With WC, we obtain for a (010)-oriented surface of monoclinic Al5P2As2Sb (Cm, No. 8) (8.0 Å thick film) (remark: doubtful: it includes the strain energy of another functional's geometry) a specific surface energy of 0.81 J m⁻².

Calculations on a (10-10)-oriented surface of trigonal TlAlMo2O8 (P-3m1, No. 164) (4.8 Å thick film) with HISS (remark: doubtful: it includes the strain energy of another functional's geometry) yield a specific surface energy of 2.06 J m⁻².

With r2SCAN+rVV10, we obtain for a (100)-oriented surface of monoclinic SrCuNiF6 (C2, No. 5) (8.1 Å thick film) a specific surface energy of 0.67 J m⁻².

Calculations on a (311)-oriented surface of alpha-Cr (3.8 Å thick film) with r²SCAN (remark: doubtful) yield a specific surface energy of 2.07 J m⁻². As measured, Cr (bcc, Im-3m) has a mean surface energy of 2.2 J/m².

With WC, we obtain for a (100)-oriented surface of tetragonal Ag2TeI4 (I4/m, No. 87) (4.0 Å thick film) (remark: doubtful: it includes the strain energy of another functional's geometry) a specific surface energy of 0.23 J m⁻².

With PBEsol+U, we obtain for a (11-20)-oriented surface of rhombohedral AgCuF6 (R-3, No. 148) (5.2 Å thick film) (remark: doubtful: it includes the strain energy of another functional's geometry) a specific surface energy of 0.33 J m⁻².

Calculations on a (010)-oriented surface of monoclinic ordered CuTe0.5Se1.5 (Cc, No. 9) (5.7 Å thick film) with WC (remark: doubtful: it includes the strain energy of another functional's geometry) yield a specific surface energy of 0.26 J m⁻².

With r²SCAN, we obtain for a (100)-oriented surface of orthorhombic CsCaBr3 (Cmcm, No. 63) (8.6 Å thick film) a specific surface energy of 0.32 J m⁻².

With r²SCAN, we obtain for a (110)-oriented surface of monoclinic Pd7Au3 (C2/m, No. 12) (7.6 Å thick film) a specific surface energy of 1.65 J m⁻².

With WC, we obtain for the (100) surface of Pd4Au3Al (I4/mmm) (6.1 Å film) (remark: doubtful: it includes the strain energy of another functional's geometry) a specific surface energy of 1.72 J m⁻².

Calculations on the (001) surface of ZrTiN2 (I41/amd) (8.8 Å film) with GGA-PBEsol yield a specific surface energy of 1.57 J m⁻².

Calculations on a (100)-oriented surface of tetragonal AgCuIn2Te4 (I-42m, No. 121) (6.3 Å thick film) with GGA-PBEsol yield a specific surface energy of 0.65 J m⁻².

With SevenNet-0 (machine-learned potential), we obtain for the (100) surface of BaSrBiF2 (I4mm) (8.2 Å film) a specific surface energy of 0.40 J m⁻².

With GGA-PBEsol, we obtain for the (11-20) surface of BaNiCu2 (R3m) (8.3 Å film) a specific surface energy of 1.02 J m⁻².

With GGA-PBEsol, we obtain for a (11-20)-oriented surface of rhombohedral LiLa2TaO6 (R-3, No. 148) (11.3 Å thick film) (remark: doubtful: the cells may differ in a second way, such as a distortion that only some of them made, so their differences needn't come from the stated change) a specific surface energy of 0.87 J m⁻².

Calculations on the (010) surface of InBiTe (Pnma) (6.7 Å film) with vdW-DF3-opt2 (remark: doubtful: it includes the strain energy of another functional's geometry) yield a specific surface energy of 0.48 J m⁻².

Calculations on a (100)-oriented surface of orthorhombic AlSiP3 (Pnma, No. 62) (8.8 Å thick film) with r²SCAN (remark: doubtful: the cells may differ in a second way, such as a distortion that only some of them made, so their differences needn't come from the stated change) yield a specific surface energy of 0.79 J m⁻².

With r²SCAN, we obtain for a (110)-oriented surface of D4 AgSbTe2 (15.0 Å thick film) a specific surface energy of 0.27 J m⁻².

Calculations on a (100)-oriented surface of tetragonal YPt3P (I4mm, No. 107) (5.9 Å thick film) with GGA-PBEsol yield a specific surface energy of 1.76 J m⁻².

With r²SCAN, we obtain for a (11-20)-oriented surface of rhombohedral LaFeO3 (R-3c, No. 167) (5.4 Å thick film) (remark: doubtful: it includes the strain energy of another functional's geometry) a specific surface energy of 0.86 J m⁻².

Calculations on the (010) surface of SrW2O6 (C2/m) (13.2 Å film) with r2SCAN+rVV10 yield a specific surface energy of 1.20 J m⁻².

Calculations on a (001)-oriented surface of monoclinic VSnS4 (P21/c, No. 14) (9.3 Å thick film) with GGA-PBEsol yield a specific surface energy of 0.40 J m⁻².

Calculations on a (100)-oriented surface of tetragonal CoPt8 (I4/mmm, No. 139) (12.4 Å thick film) with HSE (remark: doubtful: it includes the strain energy of another functional's geometry) yield a specific surface energy of 2.22 J m⁻².

With r2SCAN+rVV10, we obtain for a (11-20)-oriented surface of rhombohedral NiAgCu5 (R3m, No. 160) (6.5 Å thick film) (remark: doubtful: it includes the strain energy of another functional's geometry) a specific surface energy of 1.85 J m⁻².